PBEsol predicts that rutile TiO2 with 1 Si for Ti in 8 formula units ((001) film at 0% biaxial strain, space group C2/m) (remark: not checked against measurements) has a calculated band gap of 1.9 eV.
HSE06 on r2SCAN+rVV10 geometries predicts that t-ZrO2 (P42/nmc) (epitaxially strained to the (101) plane of the polar phase at 0% biaxial strain, in its own lowest-energy orientation) (remark: not checked against measurements) has a calculated band gap of 5.7 eV.
HSE06 predicts that Ce-doped monoclinic (P21/c) ZrO2 with 6.25% of the cation sites substituted, the dopants filling adjacent cation planes in turn, normal to the polar phase's c axis (σ = 0, Zr30Ce2O64 supercell) (remark: not checked against measurements) has a calculated band gap (counting any defect levels) of 4.1 eV.
HSE06 predicts that Pca2₁ HfO2 with 18.8% Cr on cation sites, compensated by vacancies on 4.69% of O sites (fully relaxed, single Hf26Cr6O61 SQS) (remark: not checked against measurements) has a calculated band gap (counting any defect levels) of 3.9 eV.
LDA gives HfO2:La,Nb (12.5 and 12.5 cat%, respectively) in the monoclinic P21/c phase (fully relaxed, single Hf24La4Nb4O64 SQS) (remark: not checked against measurements) a calculated band gap (counting any defect levels) of 2.6 eV.
HSE06 on r2SCAN+rVV10 geometries gives WSe2 (5 ML, AbA BcB AbA CaC AcA stacking) (stacking sequence read from the bottom up, capital letters denote anions) (remark: not checked against measurements) a calculated band gap of 1.6 eV.
DD-PBE0 on r2SCAN+rVV10 geometries predicts that anatase TiO2 with 1 Sb for Ti and 1 N for O in 8 formula units (lowest arrangement found, stress-free, space group Cm) (remark: not checked against measurements) has a calculated band gap of 2.8 eV.
HSE06 on r2SCAN+rVV10 geometries gives the tetragonal polymorph of Hf0.5Zr0.5O2 (P42/nmc) with titanium replacing 6.25% of the host cations (epitaxial constraint: polar phase (001), biaxial strain -3%, orientation of lowest energy for this phase, 1 SQS, Hf15Zr15Ti2O64) (remark: not checked against measurements) a calculated band gap (counting any defect levels) of 5.2 eV.
r2SCAN+rVV10 predicts that Ca3Sn2O7 in Cmc2_1 (remark: this method missed its lab check) has a calculated band gap of 3.5 eV.
PBEsol gives Zn/Ti co-substituted wurtzite GaN with cation-site fractions of 25% Zn and 25% Ti (fully relaxed, single Ga24Zn12Ti12N48 SQS) (remark: the same calculation in HSE06 missed its lab check) a calculated band gap (counting any defect levels) of 1.2 eV.
HSE06 on r2SCAN+rVV10 geometries predicts that a rutile TiO2/ZrO2 (110) superlattice (alternating 3 and 1 cation layers, zero stress, space group Pm) (remark: not checked against measurements; the rutile cell can't hold a distortion that may lower it; functionals give different space groups) has a calculated band gap of 3.7 eV.
LDA gives P21/c-phase ZrO2 with 6.25% of cation sites Ga, 6.25% of cation sites Sc and 3.12% of O sites vacant to compensate charge (fully relaxed, single Zr28Ga2Sc2O62 SQS) (remark: not checked against measurements) a calculated band gap (counting any defect levels) of 3.5 eV.
r2SCAN predicts that Mg/Ti co-substituted wurtzite Al0.67Sc0.33N with cation-site fractions of 4.17% Mg and 4.17% Ti (fully relaxed, single Al28Sc16Ti2Mg2N48 SQS) (remark: the same calculation in HSE06 missed its lab check) has a calculated band gap (counting any defect levels) of 2.9 eV.
HSE06 on r2SCAN+rVV10 geometries gives scandium-doped tetragonal HfO2 (space group P42/nmc) with Sc on 18.8% of its cation sites and compensating vacancies on 4.69% of its O sites (fully relaxed, single Hf26Sc6O61 SQS) (remark: not checked against measurements; the tetragonal cell is distorted, and is tetragonal only on average; nearer to cubic than to tetragonal) a calculated band gap (counting any defect levels) of 5.9 eV.
r2SCAN gives wurtzite AlN with Y on 16.7% of the cation sites ((0001) film at +2% biaxial strain, one quasi-random Al40Y8N48 cell) (remark: the same calculation in HSE06 missed its lab check) a calculated band gap (counting any defect levels) of 3.8 eV.
PBEsol gives Sc-substituted GaN in the layered hexagonal phase, kept flat, with Sc at 50% cation-site occupancy (in-plane lattice fixed to that of wurtzite (0001) at +2% biaxial strain, one Ga24Sc24N48 special quasirandom structure) (remark: the same calculation in HSE06 missed its lab check) a calculated band gap (counting any defect levels) of 1.3 eV.
HSE06 on r2SCAN+rVV10 geometries predicts that Pca2₁ Hf0.5Zr0.5O2 with 6.25% La on cation sites, compensated by vacancies on 1.56% of O sites ((111)-oriented film at +1% epitaxial strain, biaxial, one Hf15Zr15La2O63 special quasirandom structure, uniform switching through the t-phase) (remark: the tetragonal structure is no minimum here, so the path may pass by others) has a calculated band gap (at the transition state) of 4.9 eV.
PBEsol predicts that anatase-type TiO2 with Ge occupying 4 of the Ti sites in 8 formula units (stress-free P2221 structure, one SQS configuration) (remark: not checked against measurements) has a calculated band gap of 2.2 eV.
r2SCAN+rVV10 predicts that perovskite-type CaTiO3 (coherently strained (111) film, biaxial ε∥ = -2%, P21/c symmetry) (remark: not checked against measurements) has a calculated band gap of 2.8 eV.
HSE06 on r2SCAN+rVV10 geometries gives Pca2₁ ZrO2 with 6.25% Gd on cation sites, compensated by vacancies on 1.56% of O sites (epitaxial constraint: polar phase (001), biaxial strain -3%, orientation of lowest energy for this phase, 1 SQS, Zr30Gd2O63) (remark: not checked against measurements; 4f levels left out) a calculated band gap (counting any defect levels) of 5.0 eV.
r2SCAN+rVV10 gives a 180° wall with an (010) wall plane in the polar o-phase (Pca2_1) of HfO2 (locally Pbca wall with reversed tetragonal pattern and polar layers in register, biaxial strain -1% across the polar axis) (remark: not checked against measurements) a calculated band gap (of a single domain, on the supercell's k-mesh) of 5.0 eV, a calculated band gap (with the walls, on the supercell's k-mesh) of 4.9 eV, a valence band edge relative to a single domain's of -0.01 eV and a conduction band edge relative to a single domain's of -0.09 eV.
HSE06 on r2SCAN+rVV10 geometries gives Ga-substituted SrTiO3 perovskite (2 Ga replacing Ti, 1 O vacancy, 8-f.u. cell) (stress-free orthorhombic cell (Pmm2), most stable ordering examined) (remark: not checked against measurements; its symmetry isn't settled) a calculated band gap of 3.3 eV.
HSE06 on r2SCAN+rVV10 geometries gives tetragonal (P42/nmc) Hf0.5Zr0.5O2 with Lu on 18.8% of the cation sites and compensating vacancies on 4.69% of the O sites (stress-free, one quasi-random Hf13Zr13Lu6O61 cell) (remark: not checked against measurements; nearer to cubic than to tetragonal) a calculated band gap (counting any defect levels) of 5.5 eV.
PBEsol predicts that perovskite-phase SrTiO3 with 1 gallium and 1 tantalum co-substituted for titanium in every 8 formula units (lowest arrangement found, stress-free, space group R3) (remark: not checked against measurements) has a calculated band gap of 2.1 eV.
HSE06 on r2SCAN+rVV10 geometries gives Pca2₁ Hf0.5Zr0.5O2 with 12.5% B on cation sites, compensated by vacancies on 3.12% of O sites (fully relaxed, single Hf14Zr14B4O62 SQS) (remark: not checked against measurements) a calculated band gap (counting any defect levels) of 5.2 eV.
r2SCAN+rVV10 predicts that Ti-site-substituted SrTiO3 in the perovskite structure (1 Ge per 4 f.u.) (relaxed to zero stress, P4/m symmetry) (remark: not checked against measurements) has a calculated band gap of 2.4 eV.
PBEsol gives rutile TiO2 with 1 Mg for Ti and 2 F for O in 16 formula units (lowest arrangement found, stress-free, space group Cm) (remark: not checked against measurements) a calculated band gap of 2.0 eV.
HSE06 on r2SCAN+rVV10 geometries predicts that perovskite SrTiO3 with 1 In for Ti and 1 F for O in 4 formula units (lowest arrangement found, stress-free, space group P1) (remark: not checked against measurements) has a calculated band gap of 3.7 eV.
HSE06 predicts that wurtzite-type AlN with scandium on 25% of the cation sites, segregated to every second (0001) plane (σ = 0, Al36Sc12N48 supercell) (remark: this method missed its lab check) has a calculated band gap (counting any defect levels) of 4.9 eV.
LDA gives perovskite-type SrTiO3 with 2 N and 1 vacancy, both on the O sublattice, per 4 formula units (lowest in energy of the arrangements tried, cell shape and volume relaxed, space group P1) (remark: not checked against measurements) a calculated band gap of 1.5 eV.
HSE06 predicts that P21/c HfO2 co-doped with 6.25% Ta on the cation sublattice and 3.12% N on the anion sublattice (fully relaxed, single Hf30Ta2O62N2 SQS) (remark: not checked against measurements) has a calculated band gap (counting any defect levels) of 5.0 eV.
HSE06 on r2SCAN+rVV10 geometries gives polar orthorhombic (Pca21) Hf0.5Zr0.5O2 with Dy on 12.5% of the cation sites and compensating vacancies on 3.12% of the O sites (stress-free, one quasi-random Hf14Zr14Dy4O62 cell, lowest unconstrained path found for polarization reversal in 32 formula units) (remark: 4f levels left out) a calculated band gap (at the transition state) of 5.0 eV.